DFT results

rev-vdW-DF2//r2SCAN+rVV10 run on Ru(0001) with 1.0 F per nm² on its terrace, etch step *RuO3 + *F → RuO3F(g) (the Ru is an adatom, and takes F from the terrace), 1.01 nm² cell (remark: not checked against measurements; a structure isn't fully relaxed; its electronic state is in doubt; other bonds change too) finished: ΔEr for forming the adsorbed products, before they desorb = 0.25 eV
harmonic transition-state theory on r2SCAN+rVV10//rev-vdW-DF2 run on *BH2OCH(CH2N(CH3)2)(CH3) → *BHOCH(CH2N(CH3)2)(CH3) + *H over Cu(111) (remark: the same calculation in rev-vdW-DF2 missed its lab check on barriers) finished: log10(kf/s⁻¹) at 200 °C = 10.8, log10(kf/s⁻¹) at 300 °C = 11.2, log10(kf/s⁻¹) at 400 °C = 11.5, log10 of the backward rate constant in site⁻¹ s⁻¹ at 300 °C and unit coverages = 10.3, log10 γ at 300 °C, γ = reaction probability per gas-surface collision = 0.0
transition-state theory on rev-vdW-DF2//r2SCAN+rVV10 run on amorphous HfO2 with 6.7 OH/nm², reaction O-[C3H7Cl2Si]* + Hf(NMe2)4 → O-Hf(NMe2)3* + [C3H7Cl2Si]NMe2* (Hf(NMe2)4 = tetrakis(dimethylamido)hafnium) at a full inhibitor layer of trichloro(propyl)silane (bound by Si(nPr)Cl3 + H* → SiC3H7Cl2* + HCl; 2.5 per nm²), 1.19 nm² periodic slab, gas held at 10 Pa (remark: not checked against measurements; one patch of a glass that a learned potential made; with estimated vibrations) finished: log10 of the surface reaction rate constant relative to the adsorbed state, k in s⁻¹, T = 250 °C = -17.4
scalar-relativistic r2SCAN run on an isolated pair of neutral In and Ta atoms, lowest electronic state found, classical scattering by the repulsive part of the potential, Ta striking In at rest, by laboratory energy (remark: not checked against measurements) finished: elastic stopping cross section at 258 eV = 667 eV Å², elastic stopping cross section at 773 eV = 1290 eV Å², elastic stopping cross section at 2576 eV = 2470 eV Å², elastic stopping cross section at 7728 eV = 4200 eV Å²
DFT (r2SCAN) run on interstitially incorporated Cu in amorphous As2Se3, in the +1 charge state, mean over the most stable site of each cell (remark: this method missed its lab check; a learned potential made the glass; the guest binds to a flaw of the glass in some cells) finished: distance between Cu and the closest atom = 2.38 Å
RPBE//rev-vdW-DF2 run on the reaction MoOBr* → MoBr* + O* on Si-terminated tetragonal MoSi2(112) precovered with 12.1 O per nm², 1.24 nm² cell (remark: the surface itself rearranges; the layer rearranges into a higher form than its reference, and a lower one may exist; the layer has a lower arrangement that the search missed; the barrier may be too high, as the path starts above the reactants' lowest state; may include a further rebuilding of the surface) finished: activation energy from the adsorbed reactant = 2.41 eV
r2SCAN with semicore states run on amorphous InGaZnO4 of low density (5.53 g/cm³), O atom (bonded to 1 In, 2 Ga and 1 Zn at 1.89 to 2.21 Å), defect-free, quenched sample 1 (remark: such values missed their lab check; a learned potential made the glass) finished: nuclear quadrupole coupling constant C_Q of ¹⁷O = 2.17 MHz
RPBE + dilute-defect thermodynamics with r2SCAN vibrations run on VSi2 [P6222], V on Si's site (remark: not checked against measurements) finished: log₁₀ of the thermal-equilibrium defect concentration per lattice site at 400 °C at exact stoichiometry = -13.7, log₁₀ of the thermal-equilibrium defect concentration per lattice site at 400 °C for an 0.2 at.% Si excess = -29.8, log₁₀ of the thermal-equilibrium defect concentration per lattice site at 400 °C for an 0.2 at.% V excess = -2.7
PBEsol (partly with r2SCAN force constants) + T-matrix and Boltzmann transport run on 4H-SiC, zirconium-for-carbon substitution, 4H, C(k) site, q = +2, off-center Zr, no phonon-carrier scattering, n_def = 1×10²⁰ cm⁻³, BTE-RTA at 300 K (remark: the same calculation in r2SCAN missed its lab check on dopants that give free carriers; the defect's scattering is probably a little low; from a small supercell, whose images affect the defect strongly) finished: frequency below which phonons contribute 50% of κL = 2.0 THz, phonon MFP at 50% thermal conductivity accumulation = 2200 nm
r2SCAN+rVV10 run on amorphous organosilicate dielectric (SiCOH) averaging 0.33 methyl groups per silicon atom (simulated as Si30C10O55H30), one Cl2 molecule, energetically preferred site in one glass model, centered 2.81 Å from the nearest atom of the unperturbed network, closest approach Cl–H at 2.78 Å (remark: not checked against measurements; the glass is a bond-switching model) finished: E(host + dissolved gas) − E(host) − E(free gas) = -0.58 eV, solution-energy zero-point correction ΔE_ZPE = 0.02 eV
r2SCAN+SOC + Boltzmann transport with a constant mean free path run on Ta2B [I4/mcm], r2SCAN structure (remark: the same calculation in r2SCAN missed its lab check; the lattice has imaginary phonons at 295 K in one or more functionals; so anisotropic that a polycrystal's value can lie far from the mean) finished: ordinary RH (B ∥ a, B → 0, 295 K) = -2.10 ×10⁻¹⁰ m³/C, normal Hall coefficient at 295 K in a weak magnetic field parallel to c (negative for n-type conduction) = 0.965 ×10⁻¹⁰ m³/C, orientationally averaged weak-field ordinary Hall coefficient at 295 K = -1.08 ×10⁻¹⁰ m³/C
harmonic transition-state theory on r2SCAN+rVV10//rev-vdW-DF2 run on surface dissociation step Hf(NH2)I* + * → Hf(NH)I* + H* on Hf/N-terminated HfN(100) (remark: the same calculation in rev-vdW-DF2 missed its lab check on barriers; the program warned about an electronic state; the barrier may be too low, as DFT didn't follow the whole path) finished: log10(kf/s⁻¹) at 200 °C = 5.9, log10(kf/s⁻¹) at 300 °C = 7.1, log10(kf/s⁻¹) at 400 °C = 8.0, log10 of the backward rate constant in site⁻¹ s⁻¹ at 300 °C and unit coverages = 0.7
ωB97X-D3(BJ) run on TS of the protolysis HfI4(g) + N2H4(g) → Hf(NH2NH)I3(g) + HI(g), singlet PES finished: breaking hafnium–iodine bond distance = 4.54 Å, Mayer bond index of the breaking Hf···I bond = 0.04, breaking hydrogen–nitrogen bond distance = 1.47 Å, Mayer bond index of the breaking H···N bond = 0.25, r_Hf–N (forming bond) = 2.09 Å, Mayer bond index for the forming Hf-N bond = 1.26
scalar-relativistic PBE0 run on Sc–Ag pair (neutral atoms, isolated), lowest potential curve found, separated-atom asymptote set to zero (remark: not checked against measurements) finished: E_int at R = 0.25 Å = 10168.6 eV, E_int at R = 0.3 Å = 6724.1 eV, E_int at R = 0.35 Å = 4516.4 eV, E_int at R = 0.4 Å = 3162.1 eV, E_int at R = 0.45 Å = 2284.4 eV, E_int at R = 0.5 Å = 1692.3 eV
r2SCAN + a Boltzmann size-effect model run on Ta3AlC2 MAX phase, single-crystalline, (11-20) top surface, in-plane current with I ⟂ [1-100], specularity parameter p = 0 at all surfaces (remark: not checked against measurements; its bulk resistivity comes from a calculation that missed its lab check) finished: electrical resistivity at T = 295 K for a square cross-section interconnect line with 5 nm width = 218 μΩ-cm, electrical resistivity at T = 295 K for a square cross-section interconnect line with 10 nm width = 128 μΩ-cm, electrical resistivity at T = 295 K for a square cross-section interconnect line with 20 nm width = 81.5 μΩ-cm
r2SCAN+rVV10 run on wurtzite GaN with 4.17% Li and 8.33% Si on the cation sublattice, cell and ions relaxed to zero stress, single Ga42Si4Li2N48 SQS cell (remark: not checked against measurements) finished: longitudinal acoustic velocity along c (open circuit) = 8.32 km/s